First-principles data

Calculations on Ac(OH)2Br in P21/m, monoclinic with r2SCAN yield an electrons per atom (filled shells, Ac 6d) of 1.1, a band centre from the valence band top (filled shells, Ac 6d) of -2.33 eV, an electrons per atom (filled shells, Ac 5f) of 0.4, a band centre from the valence band top (filled shells, Ac 5f) of -1.98 eV, an electrons per atom (filled shells, O 2p) of 4.8 and a band centre from the valence band top (filled shells, O 2p) of -2.47 eV.
Calculations on Sr5Si3H in I4/mcm with r2SCAN yield an electrons per atom (filled shells, Si 3p) of 4.0, a band centre from the Fermi level (filled shells, Si 3p) of -1.20 eV, an electrons per atom (filled shells, H 1s) of 1.6 and a band centre from the Fermi level (filled shells, H 1s) of -3.70 eV.
Calculations on Sc2Rh5Ir in Pbam, orthorhombic with r2SCAN yield an electrons per atom (filled shells, Sc 3d) of 1.8, a band centre from the Fermi level (filled shells, Sc 3d) of -2.62 eV, an electrons per atom (filled shells, Rh 4d) of 8.3, a band centre from the Fermi level (filled shells, Rh 4d) of -2.55 eV, an electrons per atom (filled shells, Ir 5d) of 7.9 and a band centre from the Fermi level (filled shells, Ir 5d) of -2.89 eV.
With r2SCAN, we obtain for silver polonide in P21/c, monoclinic an electrons per atom (filled shells, Ag 4d) of 9.9, a band centre from the Fermi level (filled shells, Ag 4d) of -4.55 eV, an electrons per atom (filled shells, Po 6p) of 4.6 and a band centre from the Fermi level (filled shells, Po 6p) of -2.87 eV.
With r2SCAN, we obtain for Ag8InSn2 in C2/m an electrons per atom (filled shells, Ag 4d) of 9.8, a band centre from the Fermi level (filled shells, Ag 4d) of -4.99 eV, an electrons per atom (filled shells, In 5s) of 1.5, a band centre from the Fermi level (filled shells, In 5s) of -5.78 eV, an electrons per atom (filled shells, In 5p) of 2.5 and a band centre from the Fermi level (filled shells, In 5p) of -2.85 eV.
With r2SCAN, we obtain for UOsB4 in Cmmm, orthorhombic an electrons per atom (filled shells, U 6d) of 2.6, a band centre from the Fermi level (filled shells, U 6d) of -4.94 eV, an electrons per atom (filled shells, U 5f) of 2.9, a band centre from the Fermi level (filled shells, U 5f) of -1.09 eV, an electrons per atom (filled shells, Os 5d) of 6.6 and a band centre from the Fermi level (filled shells, Os 5d) of -3.95 eV.
Calculations on C10H14O4 in C2, monoclinic with r2SCAN+rVV10 yield an electrons per atom (filled shells, C 2p) of 2.7, a band centre from the valence band top (filled shells, C 2p) of -4.45 eV, an electrons per atom (filled shells, H 1s) of 0.7, a band centre from the valence band top (filled shells, H 1s) of -4.61 eV, an electrons per atom (filled shells, O 2p) of 4.4 and a band centre from the valence band top (filled shells, O 2p) of -3.05 eV.
Calculations on Pb3O2Br2 in Pnma, orthorhombic with r2SCAN+rVV10 yield an electrons per atom (filled shells, Pb 6s) of 1.8, a band centre from the valence band top (filled shells, Pb 6s) of -5.87 eV, an electrons per atom (filled shells, Pb 6p) of 1.1, a band centre from the valence band top (filled shells, Pb 6p) of -2.51 eV, an electrons per atom (filled shells, O 2p) of 4.9 and a band centre from the valence band top (filled shells, O 2p) of -2.23 eV.
Calculations on LaCu6P2 in P4/mmm, tetragonal with r2SCAN yield an electrons per atom (filled shells, La 5d) of 2.2, a band centre from the Fermi level (filled shells, La 5d) of -3.19 eV, an electrons per atom (filled shells, La 4f) of 0.2, a band centre from the Fermi level (filled shells, La 4f) of -1.98 eV, an electrons per atom (filled shells, Cu 3d) of 9.8 and a band centre from the Fermi level (filled shells, Cu 3d) of -3.19 eV.
With r2SCAN, we obtain for LaAgAu2 in Pmmn, orthorhombic an electrons per atom (filled shells, La 5d) of 2.3, a band centre from the Fermi level (filled shells, La 5d) of -2.91 eV, an electrons per atom (filled shells, La 4f) of 0.2, a band centre from the Fermi level (filled shells, La 4f) of -2.83 eV, an electrons per atom (filled shells, Ag 4d) of 9.8 and a band centre from the Fermi level (filled shells, Ag 4d) of -4.70 eV.
Calculations on Pd6AlSn in P4/mmm, tetragonal with r2SCAN yield an electrons per atom (filled shells, Pd 4d) of 9.3, a band centre from the Fermi level (filled shells, Pd 4d) of -2.73 eV, an electrons per atom (filled shells, Al 3p) of 1.9, a band centre from the Fermi level (filled shells, Al 3p) of -3.86 eV, an electrons per atom (filled shells, Sn 5s) of 1.4 and a band centre from the Fermi level (filled shells, Sn 5s) of -7.42 eV.
Calculations on CaPuV2O8 in I-4m2, tetragonal with r2SCAN+U yield an electrons per atom (filled shells, O 2p) of 4.8 and a band centre from the valence band top (filled shells, O 2p) of -2.08 eV.